Computed values

r2SCAN meta-GGA run on Mn2SbPSe6, two-dimensional structure (remark: not the ground state; doubtful) finished: electron work function = 4.72 eV
DFT (PBE) run on Sn2Se3Te, sheet, on the lattice of W2Se3Te (remark: doubtful) finished: electron work function = 4.99 eV
vdW-DF run on IrO2, sheet finished: electron work function = 6.81 eV
DFT (PBEsol) run on VSe2, sheet finished: electron work function = 5.12 eV
DFT (PBE) run on TaInPCl, sheet (remark: doubtful) finished: electron work function = 4.16 eV
WC run on HfNbSe4, two-dimensional structure finished: electron work function = 5.06 eV
DFT (PBE) run on WVS4, two-dimensional structure finished: electron work function = 5.86 eV
r2SCAN meta-GGA run on CeLaTe6, sheet, -1% biaxial strain in its plane (remark: doubtful) finished: electron work function = 4.88 eV